First-principles data

formula & space group & system & method & remark & result & measured \\
\hline
NbVF6 & Fm-3m & Hf_{Nb}, on 1 of 4 sublattice sites & r2SCAN+rVV10 & not the ground state & electronic density of states near the Fermi level (within about 0.4 eV) 0.480 states/eV per atom; degree of spin polarisation around E_F -18.39 %; total spin magnetic moment of the cell 8.9 μ_B; maximum local spin moment 2.329 μ_B & - \\
V12Al3Ge & Pmmm & - & PBEsol & - & electronic density of states near the Fermi level (within about 0.4 eV) 1.340 states/eV per atom & - \\
gold(I) iodide (AuI) & C2/m & 2D form, 4 monolayers & rVV10 & - & cleavage energy E_cl 0.28 J/m^2 & - \\
Sc2Mn2CSi2 & I4/mmm & Sc_{i}[0], 35-atom supercell & HSE06 & doubtful & total spin magnetic moment of the cell 15.39 μ_B & - \\
HfTiB4 & I-4m2 & (100) face, d_slab = 8.0 Å & SCAN+rVV10 & doubtful: it includes the strain energy of another functional's geometry & surface formation energy 4.02 J/m^2 & - \\
Ti3Rh2Pt2 & C2/m & - & BEEF-vdW & - & electronic density of states near the Fermi level (within about 0.4 eV) 0.879 states/eV per atom & - \\
Hf2Ti3N4 & P-3m1 & Mn_{Ti} (3-fold site), on 1 of 12 sublattice sites & PBEsol & - & electronic density of states near the Fermi level (within about 0.4 eV) 0.448 states/eV per atom; degree of spin polarisation around E_F -2.75 %; maximum local spin moment 2.314 μ_B & - \\
MgCe2Ni2 & P4/mbm & - & PET-OMat-S (machine-learned potential) & - & volume 20.4 Å3/atom & - \\
Sb8Se3 & C2/m & - & r2SCAN+rVV10 & - & volume 29.3 Å3/atom & - \\
Au3Sb2 & Ibam & (010) face, d_slab = 5.7 Å & HSE06 & doubtful: it includes the strain energy of another functional's geometry & surface formation energy 0.49 J/m^2 & - \\
Sr2Zn5Sn3 & P4mm & V_{Sr}[0] (next to 4 Sn and 12 Zn), 30-atom supercell & r²SCAN & - & electronic density of states near the Fermi level (within about 0.4 eV) 0.292 states/eV per atom & - \\
Ta2NbRu4Co5 & Pm & V_{Co}[0] (next to 4 Co, 2 Nb, 4 Ru and 2 Ta), 24-site supercell, all Δμ = 0 relative to the elemental phases & rVV10 & doubtful: it includes the strain energy of another functional's geometry & formation energy 1.78 eV & - \\
B3 aluminum arsenide & - & (110) face, d_slab = 16.1 Å & HSE06@PBE & - & computed E_g 1.68 eV & bulk AlAs (F-43m): band gap = 2.16 eV (approximate) \\
Cu3Mo2O9 & P-1 & W_{Mo} (site 2 of 2), on 1 of 4 sublattice sites & HSE06 & - & lattice constant a 7.375 Å; b lattice parameter 8.071 Å; lattice constant c 8.251 Å; average nearest-neighbor distance at the 4-coordinate dopant site 1.769 Å; per-atom volume change ΔV/V_0 0.310 % & - \\
Sr2Cu4InGe3 & P-4m2 & V_{Ge}[0] (4-fold site), 30-atom supercell & r²SCAN & - & average nearest-neighbor outward relaxation at the defect site 0.209 Å; largest displacement of a host atom 0.235 Å & - \\
Ni5Cu3In4 & P2/m & Al_{In} (next to 3 Cu and 7 Ni), on 1 of 8 sublattice sites & PET-MAD-S 1.6 (machine-learned potential) & - & substitution energy E_sub -1.08 eV & - \\
GdCuO2 & R-3m & (11-20) surface, 7.2 Å film & HSE06 & - & maximum local spin moment 6.911 μ_B & - \\
LaC8 & P6/mmm & - & r²SCAN & - & computed E_g 0.00 eV & - \\
strontium nickelate (SrNiO3) & P6_3mc & (10-10) face, d_slab = 13.9 Å & HSE06 & - & surface formation energy 0.63 J/m^2 & - \\
YTi2Rh2 & I4/mmm & V_{Ti}[0], 25-site supercell, all Δμ = 0 relative to the elemental phases & GAM & doubtful: it includes the strain energy of another functional's geometry & formation energy 1.93 eV & - \\
SnGe3 & Cmcm & (001) face, 6.3 Å film with H-terminated surfaces & HISS & doubtful: this k-mesh is coarse for a metal & electron affinity χ 3.14 eV & - \\
ZrTi6VN4 & Amm2 & v_{Ti}[0] (site 2 of 3), 24-atom supercell & r²SCAN & - & electronic density of states near the Fermi level (within about 0.4 eV) 0.552 states/eV per atom & - \\
Cd3STe2 & Imm2 & - & HSE06 & - & E_f -0.64 eV atom⁻¹ & - \\
Cs2LiAgBr3Cl & P4mm & - & HSE06 & - & mass per unit volume 3.916 g/cc; average nearest-neighbour interatomic distance 2.826 Å; lattice constant a 5.246 Å; lattice constant c 10.10 Å; mean shortest distance from Br to any other atom 2.727 Å; mean shortest distance from Cl to any other atom 2.307 Å & - \\